Task: estimate the r²SCAN result for Fe2 In1 O4 [No. 12].
Answer: density ρ 5.85 g/cm^3, energy relative to the most stable decomposition products 42 meV/atom and cohesive energy Ec 4.94 eV/atom

Q: What does r²SCAN give for In2Hf5N3 [R-3m]?
A: The density ρ is 12.33 g/cm^3, the energy relative to the most stable decomposition products is 16 meV/atom, the cohesive energy Ec is 6.37 eV/atom and the D(EF) is 0.34 per eV per atom.

Q: What does r²SCAN give for K2 Se2 Zn1 [No. 72]?
A: The density ρ is 3.41 g/cm^3, the energy relative to the most stable decomposition products is -48 meV/atom and the cohesive energy Ec is 2.88 eV/atom.

Task: estimate the r2SCAN+rVV10 result for Cs2 Se2 [No. 71].
Answer: density ρ 3.74 g/cm^3, energy relative to the most stable decomposition products 43 meV/atom and cohesive energy Ec 2.88 eV/atom

Task: estimate the r²SCAN result for Ba4GaGe3 [Pmm2].
Answer: density ρ 5.16 g/cm^3, energy relative to the most stable decomposition products 21 meV/atom, cohesive energy Ec 3.49 eV/atom and D(EF) 0.32 per eV per atom

Q: What does r²SCAN give for CaNi2Ge3 [I4/mmm]?
A: The density ρ is 6.22 g/cm^3, the energy relative to the most stable decomposition products is 31 meV/atom, the cohesive energy Ec is 4.27 eV/atom and the D(EF) is 0.42 per eV per atom.

Task: estimate the r²SCAN result for α-U.
Answer: density ρ 20.17 g/cm^3, energy relative to the most stable decomposition products 0 meV/atom, cohesive energy Ec 5.46 eV/atom and D(EF) 1.90 per eV per atom
When it is measured, the density is 18.95 g/cm³ (uranium-238) and the cohesive energy is 536 kJ/mol (0 K).

Q: What does r2SCAN+rVV10 give for Al1 N2 Sc1 [No. 186]?
A: The density ρ is 3.69 g/cm^3 and the cohesive energy Ec is 6.14 eV/atom.

Q: What does r2SCAN+rVV10 give for S2 Sb1 Sc4 [No. 63]?
A: The density ρ is 4.29 g/cm^3, the energy relative to the most stable decomposition products is 17 meV/atom, the cohesive energy Ec is 5.30 eV/atom and the D(EF) is 0.37 per eV per atom.

Task: estimate the r²SCAN result for Hf3 Sc1 Si4 [No. 25].
Answer: density ρ 8.41 g/cm^3, energy relative to the most stable decomposition products 11 meV/atom, cohesive energy Ec 6.07 eV/atom and D(EF) 0.39 per eV per atom

Task: estimate the r²SCAN result for Bi1 Ca2 Pd2 [No. 71].
Answer: density ρ 7.10 g/cm^3, cohesive energy Ec 3.72 eV/atom and D(EF) 0.36 per eV per atom

Task: estimate the r²SCAN result for As32 Be16 Ge7 Ru1 Sn8 [No. 81].
Answer: density ρ 5.08 g/cm^3, energy relative to the most stable decomposition products 40 meV/atom and cohesive energy Ec 3.53 eV/atom

Q: What does r²SCAN give for Ga3 Ge1 Rh1 Y1 [No. 107]?
A: The density ρ is 7.14 g/cm^3, the energy relative to the most stable decomposition products is 56 meV/atom, the cohesive energy Ec is 4.31 eV/atom and the D(EF) is 0.25 per eV per atom.

Task: estimate the r²SCAN result for Ag4 Zn2 Zr3 [No. 66].
Answer: density ρ 8.62 g/cm^3, energy relative to the most stable decomposition products 24 meV/atom, cohesive energy Ec 3.65 eV/atom and D(EF) 0.33 per eV per atom

Q: What does r²SCAN give for Cu3 Pt4 Si1 [No. 139]?
A: The density ρ is 15.45 g/cm^3, the energy relative to the most stable decomposition products is 35 meV/atom, the cohesive energy Ec is 5.25 eV/atom and the D(EF) is 0.33 per eV per atom.

Task: estimate the r²SCAN result for Al2 Fe1 Ni5 [No. 65].
Answer: density ρ 7.45 g/cm^3, energy relative to the most stable decomposition products 20 meV/atom, cohesive energy Ec 4.78 eV/atom and D(EF) 0.44 per eV per atom

Q: What does r2SCAN+rVV10 give for Br6 Cs2 Hg1 Pt1 [No. 139]?
A: The density ρ is 5.63 g/cm^3, the energy relative to the most stable decomposition products is 31 meV/atom and the cohesive energy Ec is 2.85 eV/atom.

Task: estimate the r²SCAN result for Cd5Se4S [I-4].
Answer: density ρ 5.38 g/cm^3, energy relative to the most stable decomposition products 3 meV/atom and cohesive energy Ec 2.61 eV/atom

Q: What does r²SCAN give for Ir5 Sc1 [No. 65]?
A: The density ρ is 18.80 g/cm^3, the energy relative to the most stable decomposition products is 56 meV/atom, the cohesive energy Ec is 7.03 eV/atom and the D(EF) is 0.82 per eV per atom.

Task: estimate the r2SCAN+rVV10 result for Rh1 Sn2 [No. 64].
Answer: density ρ 9.31 g/cm^3, energy relative to the most stable decomposition products -33 meV/atom, cohesive energy Ec 4.69 eV/atom and D(EF) 0.29 per eV per atom
In the lab, Rh1 Sn2 (CoGe2 type) shows a density of 9.39 g/cm³ (low-temperature form).

Task: estimate the r²SCAN result for Ga2 Ir1 O6 [No. 58].
Answer: density ρ 7.36 g/cm^3, energy relative to the most stable decomposition products 118 meV/atom, cohesive energy Ec 4.68 eV/atom and D(EF) 0.37 per eV per atom

Q: What does r2SCAN+rVV10 give for AgAlO2 [Pna21]?
A: The density ρ is 5.50 g/cm^3, the energy relative to the most stable decomposition products is 103 meV/atom and the cohesive energy Ec is 5.27 eV/atom.

Task: estimate the r²SCAN result for Cd1 Gd1 In2 [No. 63].
Answer: density ρ 8.49 g/cm^3, energy relative to the most stable decomposition products 44 meV/atom, cohesive energy Ec 2.91 eV/atom and D(EF) 0.43 per eV per atom

Task: estimate the r²SCAN result for Ca1 Ni6 Zn6 [No. 71].
Answer: density ρ 7.59 g/cm^3, energy relative to the most stable decomposition products 37 meV/atom, cohesive energy Ec 3.20 eV/atom and D(EF) 0.51 per eV per atom